Simulation summary

dehydrated amorphous SiO2 surface exposing strained silicon atoms and bearing 1.4 free OH groups per square nanometer, Si atom (in Cl5Si2; bonded to 3 Cl and Si) of reacted Si2Cl6 (split into Cl5Si2 (on O) and Cl (on Si)), adsorbed at an areal density of 0.69/nm² by r2SCAN on r2SCAN+rVV10 geometries (remark: one small patch, and a learned potential made the glass; the surface is metastable, as it has a lower form; other products may be lower) => Bader charge on Si in the ground state 2.19 e, Bader charge of Si with the core hole (hole charge included) 1.40 e, increase in the adsorbate's Bader electron population with the core hole (an overestimate of the charge transfer) 0.10
Si(100)-p(2×2) (clean, buckled dimers), surface Si atom (bonded to 3 Si, and to W of the adsorbate; 0.3 Å below the adsorbate-free surface's top heavy atom) beside reacted WOCl4 (split into Cl2OW (on Si) and 2 × Cl (on Si)), adsorbed at an areal density of 0.85/nm² by r2SCAN on r2SCAN+rVV10 geometries (remark: other products may be lower) => Bader charge on Si in the ground state 0.24 e, Bader charge of Si with the core hole (hole charge included) -1.02 e
4H-SiC, O-vacancy pair (OC–VSi), 4H, q = -2, Si site (4 × C at 1.88–1.89 Å) + C site (4 × Si at 1.88–1.90 Å) by DFT-r2SCAN => ⟨q_Bader⟩ over 3 Si atoms at 2.3 Å from the defect centre 2.80 e, ⟨q_Bader⟩ over 3 C atoms at 2.6 Å from the defect centre -2.64 e, ⟨q_Bader⟩ over 5 Si atoms at 3.2 Å from the defect centre 2.74 e, ⟨q_Bader⟩ over 2 C atoms at 3.6 Å from the defect centre -2.74 e, ⟨q_Bader⟩ over 2 C atoms at 3.7 Å from the defect centre -2.74 e, ⟨q_Bader⟩ over 3 Si atoms at 4.0 Å from the defect centre 2.75 e
beta-Si3N4, substitutional Ag on the Si site (AgSi), charge state -3 by DFT-r2SCAN => Si Bader charge (one atom, 3.2 Å from the defect center) 3.08 e, N Bader charge (one atom, 3.2 Å from the defect center) -2.32 e, Si Bader charge (one atom, 3.3 Å from the defect center) 3.08 e, N Bader charge (one atom, 3.4 Å from the defect center) -2.32 e